Al4As4CdS (space group Cm, monoclinic)
functional: r2SCAN+rVV10
formation energy from the elements: -0.66 eV atom⁻¹

Ba8Mn8O21 (space group Pm, monoclinic)
functional: r²SCAN
formation energy from the elements: -2.60 eV atom⁻¹

Ag4O32S8SbY3 (space group Cm, monoclinic), no spin
functional: r2SCANh
formation energy from the elements: -1.77 eV atom⁻¹

CoFe4Ge2 (space group R-3m, rhombohedral)
functional: r²SCAN
formation energy from the elements: -0.01 eV atom⁻¹